First-principles data

trigonal ordered Si0.5Sn0.5 (space group P3m1), lead atom occupying a tin lattice site (Pb_Sn) (next to 4 Sn), sublattice concentration 1/12; PBEsol; a: 4.200 Å; length of lattice vector c: 10.54 Å; ⟨d_NN⟩ (dopant site, 4-fold coordination): 2.810 Å; ΔV/V (per-atom volumes): 0.501 %
monoclinic ordered CuGaS0.5Se1.5 (space group C2); PBE; a: 12.44 Å; b lattice parameter: 5.620 Å; length of lattice vector c: 5.604 Å